Calculated properties

Crystal	Theory	Remark	Result
InGaSb<sub>2</sub>(112) [zincblende (110)]/Sc<sub>2</sub>O<sub>2</sub>S(0001) interface	r2SCAN+rVV10 with HSE06 band edges	-	valence band offset E<sub>v</sub>(InGaSb<sub>2</sub>) − E<sub>v</sub>(Sc<sub>2</sub>O<sub>2</sub>S) 1.72 eV; conduction band offset E<sub>c</sub>(InGaSb<sub>2</sub>) − E<sub>c</sub>(Sc<sub>2</sub>O<sub>2</sub>S) -1.41 eV
F-43m BeSe(110) on Ia-3 Gd2O3(110)	r2SCAN+rVV10 with HSE06 band edges	4f levels left out	valence band offset E<sub>v</sub>(BeSe) − E<sub>v</sub>(Gd<sub>2</sub>O<sub>3</sub>) 2.18 eV; conduction band offset E<sub>c</sub>(BeSe) − E<sub>c</sub>(Gd<sub>2</sub>O<sub>3</sub>) 0.122 eV